- V₃AsN (Cmcm, #63), carbon substituting for nitrogen (C_{N}), 1-in-6 replacement: LDA (remark: doubtful: it includes the strain energy of another functional's geometry) substitution energy 2.02 eV
- lutetium bismuth oxide (LuBiO₃) (Cc, #9), germanium substituting for bismuth (Ge_{Bi}) (3-fold site), 1-in-8 replacement: SevenNet-l3i5 (machine-learned potential) (remark: doubtful) substitution energy 0.04 eV
- Cs₄AuHCl₂ (P2/m, #10), tellurium substituting for chlorine (Te_{Cl}) (site 1 of 2), 1-in-8 replacement: r2SCAN substitution energy 3.26 eV
- Sr-Mg-Hf-Pt compound SrMgHfPt₂ (I4̄m2, #119), gold substituting for platinum (Au_{Pt}), 1-in-10 replacement: LDA (remark: doubtful: it includes the strain energy of another functional's geometry) substitution energy 1.01 eV
- CdInSbSe (R3m, #160), aluminum substituting for cadmium (Al_{Cd}), 1-in-7 replacement: mBEEF (remark: doubtful: it includes the strain energy of another functional's geometry) substitution energy 0.47 eV
- scandium copper silicide (Sc₃Cu₄Si₄) (C2/m, #12), aluminum substituting for silicon (Al_{Si}) (3-fold site), 1-in-12 replacement: PBEsol substitution energy 1.19 eV
- MAX-phase Ta₂GaC, antimony substituting for gallium (Sb_{Ga}), 1-in-8 replacement: HSE06 (remark: doubtful) substitution energy 1.21 eV
- Au-Cu compound Au₁₃Cu₂ (P1̄, #2), indium substituting for gold (In_{Au}) (site 6 of 7), 1-in-26 replacement: LDA (remark: doubtful: it includes the strain energy of another functional's geometry) substitution energy -0.62 eV
- AgBiSBr2 (Cmcm), As substituting for S, 1 in 6: vdW-DF-cx (remark: doubtful: it includes the strain energy of another functional's geometry) substitution energy 1.47 eV
- CuAlTe2 (I-42d), Ga substituting for Cu, 1 in 10: r2SCAN+D3(BJ) (remark: doubtful: it includes the strain energy of another functional's geometry) substitution energy 1.53 eV
- Ta-Co-Al compound Ta₂CoAl₃ (R3̄m, #166), tungsten substituting for tantalum (W_{Ta}), 1-in-8 replacement: PET-MAD-S 1.6 (machine-learned potential) substitution energy 0.47 eV
- Mg-Ti-Pt compound MgTiPt₆ (P4/mmm, #123), tungsten substituting for titanium (W_{Ti}), 1-in-4 replacement: r2SCAN+SOC substitution energy 2.49 eV
- Ag2CuSnSe4 (I-4), Co substituting for Cu, 1 in 4: PBEsol substitution energy 0.23 eV
- InGaPSb (Cm, #8), aluminum substituting for indium (Al_{In}) (next to 1 P and 3 Sb), 1-in-9 replacement: PBEsol substitution energy -0.43 eV
- Y-Co-Ga compound YCoGa (P31m, #157), aluminum substituting for gallium (Al_{Ga}), 1-in-9 replacement: r2SCAN (remark: doubtful: the cells may differ in a second way, such as a distortion that only some of them made, so their differences needn't come from the stated change) substitution energy -0.11 eV
- manganese cobalt silicide (Mn₃Co₄Si) (I4/mmm, #139), titanium substituting for manganese (Ti_{Mn}) (site 1 of 2), 1-in-12 replacement: MACE-MPA-0 (machine-learned potential) substitution energy -0.77 eV